First-principles data

monoclinic HfO2 (P2_1/c), Hf_i, spin-polarized, total moment 1 μB at charge state +3 and 0 μB at charge state +2
functional: hybrid DFT (HSE06)
remark: such energies were too low in their lab check
vertical PL energy, conduction band electron captured by the defect at q = +3: 1.02 eV
vertical defect-to-conduction-band transition energy, initial charge +2: 2.61 eV